Computed values

crystal	symmetry	case	method	remark	result
MgFe₂Pd₉	I4/mmm, no. 139	-	DFT-PBEsol	-	average DOS within approximately ±0.4 eV of the Fermi level 0.878 states/eV per atom; degree of spin polarisation around EF -22.05 %; highest spin magnetic moment among all atomic sites 3.283 Bohr magnetons
IrIn₂	Fddd, no. 70	+3% (001) biaxial strain, out-of-plane dimension fixed	DFT-HSE06	-	average DOS within approximately ±0.4 eV of the Fermi level 0.428 states/eV per atom; strain energy 29.93 meV/atom; mean biaxial stress (tension positive) 7.475 GPa
Ta₂TiSi₃C₆	P3m1, no. 156	+3% (112̄0) biaxial strain, out-of-plane dimension fixed	DFT-HSE06	doubtful: the average over energy may be far from the value at the Fermi level itself, and can even change the other way	average DOS within approximately ±0.4 eV of the Fermi level 0.247 states/eV per atom
FeRh₂In	Fm3̄m, no. 225	-	DFT-PBEsol	-	average DOS within approximately ±0.4 eV of the Fermi level 1.015 states/eV per atom; degree of spin polarisation around EF -75.81 %; highest spin magnetic moment among all atomic sites 3.209 Bohr magnetons; magnetocrystalline anisotropy energy (MAE, easy axis positive) 0.000 meV/atom; magnetocrystalline anisotropy energy density (positive for an easy axis) 0.000 MJ/m³; orbital magnetic moment of the most magnetic element 0.095 Bohr magnetons